Computed values

Al2 Co2 Ge2 Mn2 Sr1 in I4mm was studied in r2SCAN, where its net magnetization equals 0.00 μB/atom.